Computed values

* AuPtPd (P3m1): r2SCAN magnetic moment per atom 0.1 μ_B/atom
* Ti3Pd4In (Pmma): r2SCAN magnetic moment per atom 0.3 μ_B/atom
* Ce2NiB10 (Pbam): r2SCAN magnetic moment per atom 0.1 μ_B/atom
* PtVSi (P63/mmc): r2SCAN magnetic moment per atom 0.0 μ_B/atom
* TiYAs2 (R-3m): r2SCAN magnetic moment per atom 0.0 μ_B/atom
* MgSrBa2O (P4/mmm): r²SCAN+rVV10 magnetic moment per atom 0.0 μ_B/atom
* Na2LiRuF6 (P21/c): r2SCAN magnetic moment per atom 0.1 μ_B/atom
* PuIn2CsI6 (P1): r²SCAN+rVV10 magnetic moment per atom 0.0 μ_B/atom
* Rh6PdPt5 (Immm): r2SCAN magnetic moment per atom 0.2 μ_B/atom
* TiMgTlCl6 (Cc): r²SCAN+U+rVV10 magnetic moment per atom 0.1 μ_B/atom
* maricite-type sodium nickel phosphate: r²SCAN+U magnetic moment per atom 0.0 μ_B/atom
* Zn3Pt4V (P4/mmm): r2SCAN magnetic moment per atom 0.0 μ_B/atom